Computed values

Task: estimate the r2SCAN+DMFT at 600 K with a fixed double counting, paramagnetic, with an assumed rate for phonons result for GdRuSb2 (space group P4/nmm, #129) (remark: with mostly assumed scattering).
Answer: dc resistivity ρ at T = 600 K (DMFT) 38 μΩ-cm and Seebeck coefficient S at T = 600 K from dynamical mean-field theory 3.5 uV/K

Task: estimate the r2SCAN+DMFT at 600 K with a fixed double counting, paramagnetic, with an assumed rate for phonons result for SmMn4Al8 (space group I4/mmm, #139).
Answer: dc resistivity ρ at T = 600 K (DMFT) 113 μΩ-cm

Task: estimate the r2SCAN+DMFT at 600 K with a fixed double counting, paramagnetic, with an assumed rate for phonons result for Ta2MnFe3 (space group P63/mmc).
Answer: dc resistivity ρ at T = 600 K (DMFT) 81 μΩ-cm and Seebeck coefficient S at T = 600 K from dynamical mean-field theory 0.5 uV/K

Q: What does r2SCAN+DMFT at 600 K with a fixed double counting, paramagnetic, with an assumed rate for phonons give for VFe4Co (space group P4/mmm, #123)?
A: The dc resistivity ρ at T = 600 K (DMFT) is 113 μΩ-cm and the DMFT thermopower in the paramagnetic state at 600 K is -8 uV/K.

Q: What does r2SCAN+DMFT at 600 K with a fixed double counting, paramagnetic, with an assumed rate for phonons give for Fe8Ga2Si (space group C2/m)?
A: The dc resistivity ρ at T = 600 K (DMFT) is 145 μΩ-cm and the DMFT thermopower in the paramagnetic state at 600 K is -7 uV/K.

Q: What does r2SCAN+DMFT at 600 K with a fixed double counting, paramagnetic, with an assumed rate for phonons give for ErFe8Al4 (space group I4/mmm, #139)?
A: The dc resistivity ρ at T = 600 K (DMFT) is 119 μΩ-cm.

Q: What does r2SCAN+DMFT at 600 K with a fixed double counting, paramagnetic, with an assumed rate for phonons give for MnFe2B4 (space group Immm, #71)?
A: The dc resistivity ρ at T = 600 K (DMFT) is 119 μΩ-cm and the DMFT thermopower in the paramagnetic state at 600 K is 1 uV/K.

Task: estimate the r2SCAN+DMFT at 600 K with a fixed double counting, paramagnetic, with an assumed rate for phonons result for TaMn2 Laves phase.
Answer: dc resistivity ρ at T = 600 K (DMFT) 84 μΩ-cm

Task: estimate the r2SCAN+DMFT at 600 K with a fixed double counting, paramagnetic, with an assumed rate for phonons result for Fe5Ga2Si (space group C2/m, #12) (double counting: fixed, bands: r2scan, kelvin: 600).
Answer: dc resistivity ρ at T = 600 K (DMFT) 118 μΩ-cm and DMFT thermopower in the paramagnetic state at 600 K 4 uV/K

Q: What does r2SCAN+DMFT at 600 K with a fixed double counting, paramagnetic, with an assumed rate for phonons give for MnCo2Ga3 (space group P4/mmm, #123)?
A: The dc resistivity ρ at T = 600 K (DMFT) is 147 μΩ-cm and the Seebeck coefficient S at T = 600 K from dynamical mean-field theory is -0.3 uV/K.

Task: estimate the r2SCAN+DMFT at 600 K with a fixed double counting, paramagnetic, with an assumed rate for phonons result for Fe2Co3Ge (space group P-3m1, #164).
Answer: dc resistivity ρ at T = 600 K (DMFT) 153 μΩ-cm and DMFT thermopower in the paramagnetic state at 600 K -26 uV/K

Task: estimate the r2SCAN+DMFT at 600 K with a fixed double counting, paramagnetic, with an assumed rate for phonons result for MnOs (space group Pm-3m) (double counting: fixed, bands: r2scan, kelvin: 600).
Answer: dc resistivity ρ at T = 600 K (DMFT) 52.3 μΩ-cm and DMFT thermopower in the paramagnetic state at 600 K -3 uV/K

Task: estimate the r2SCAN+DMFT at 600 K with a fixed double counting, paramagnetic, with an assumed rate for phonons result for Fe4Pd5 (space group I4/mmm, #139).
Answer: dc resistivity ρ at T = 600 K (DMFT) 108 μΩ-cm and DMFT thermopower in the paramagnetic state at 600 K -10 uV/K

Task: estimate the r2SCAN+DMFT at 600 K with a fixed double counting, paramagnetic, with an assumed rate for phonons result for CrCo6Ga5 (space group P-3m1, #164) (double counting: fixed, bands: r2scan, kelvin: 600).
Answer: dc resistivity ρ at T = 600 K (DMFT) 175.7 μΩ-cm and DMFT thermopower in the paramagnetic state at 600 K -31 uV/K

Task: estimate the r2SCAN+DMFT at 600 K with a fixed double counting, paramagnetic, with an assumed rate for phonons result for Fe3Ge (space group Fm-3m, #225).
Answer: dc resistivity ρ at T = 600 K (DMFT) 176 μΩ-cm and Seebeck coefficient S at T = 600 K from dynamical mean-field theory -15.9 uV/K

Task: estimate the r2SCAN+DMFT at 600 K with a fixed double counting, paramagnetic, with an assumed rate for phonons result for Mn5Ga2Si (space group Cmcm, #63) (double counting: fixed, bands: r2scan, kelvin: 600).
Answer: dc resistivity ρ at T = 600 K (DMFT) 199 μΩ-cm and Seebeck coefficient S at T = 600 K from dynamical mean-field theory -6.6 uV/K